DFT results

Within GGA-PBEsol, a (101)-oriented calcium nickel nitride surface [P42/mmc] (spin-restricted) is found to have a vacuum work function of 2.76 eV.